Computed values

- Pd5SnP in P4/mmm, (001) surface, ending in half a plane of P over 2 Pd: r2SCAN surface energy γ 1.33 J/m2
- cinnabar-type mercury selenide, selenium self-interstitial (Se_i): r²SCAN+rVV10 with HSE06 band edges unpaired electron count at charge +2 0.00, unpaired electron count at charge +1 1, unpaired electron count at charge 0 0.00
- BaZnMnF6 (barium zinc manganese fluoride) in P312, (10-10) slab, a half layer of BaF2 termination above Zn, from the bulk band edges: HSE06 ionisation energy 6.63 eV
- AlWO4 (aluminum tungsten oxide) in C2/m, tungsten-site vacancy (VW): HSE06 E(2+/2-) - E_VBM 1.37 eV, E_CBM - E(2+/2-) 0.97 eV
- diamond cubic Si in Fd-3m, Ga on Si's site next to Zn on Si's site: HSE06 magnetic moment (q = 0) 1 μB, magnetic moment (q = -1) 0 μB
- BaSi6N8 in Imm2, carbon on the nitrogen site (CN), 4d site at (0, 0.32, 0.14), at the chemical potential limit giving the lowest defect formation energy: r²SCAN with HSE06 band edges defect formation energy with E_F halfway between the VBM and CBM 1.32 eV
- potassium hexahydroxoplumbate(IV) in R-3, oxygen-site vacancy (VO): r²SCAN with HSE06 band edges (remark: further charges may be stable) 0–0 transition energy for hole capture starting from charge state +1 2.13 eV, reorganization energy for hole capture by the q = +1 defect 1.40 eV, average phonon energy for hole capture in charge state +1 78 meV, classical barrier ΔE_b for non-radiative hole capture in the +1 charge state 0.09 eV
- LaInGeS4 in P21, S vacancy, site 2a at 0.41 0.52 0.64: DD-RSH-CAM (remark: further charges may be stable) E(2+/0) - E_VBM 0.59 eV, E_CBM - E(2+/0) 1.87 eV